Computed values

| crystal | symmetry | system | theory | remark | principal ⁴⁷Ti hyperfine value (smallest in size) [MHz] | principal ⁴⁷Ti hyperfine value (middle in size) [MHz] | principal ⁴⁷Ti hyperfine value (largest in size) [MHz] | core-polarization part of the isotropic ⁴⁷Ti hyperfine coupling [MHz] |
|---|---|---|---|---|---|---|---|---|
| anatase titanium dioxide | I41/amd, no. 141 | copper-on-titanium substitution, charge +2, spin 5/2, about Cs symmetry, nucleus: Ti with 6 O at 1.83 to 2.32 Å, 3.33 Å from the atom with the most spin | HSE06 hybrid DFT | hardly checked against measurements for such a metal; a lower, rearranged state exists | 1.24 | 1.33 | 1.46 | -0.36 |